Calculated properties

With harmonic transition-state theory on r2SCAN+rVV10//rev-vdW-DF2, we obtain for the reaction Ni(CH2CHCH2)2* → Ni(CH2CHCH2)* + CH2CHCH2* on Ni-terminated δ-Ni2Si(100) (axes b < a < c) precovered with 2.9 CH2CHCH2 per nm² (supercell area of 1.05 nm²) (remark: the same calculation in rev-vdW-DF2 missed its lab check on clean surfaces' barriers; the saddle has no imaginary mode on a rigid slab; may be too fast, as any rise to the separated fragments isn't counted) a log10 of the forward rate coefficient in s⁻¹ at 200 °C of 5.1, a log10 of the forward rate coefficient in s⁻¹ at 300 °C of 6.4, a log10 of the forward rate coefficient in s⁻¹ at 400 °C of 7.4 and a decadic logarithm of the reactive sticking coefficient at 300 °C in the absence of blocking by the layer of -3.0.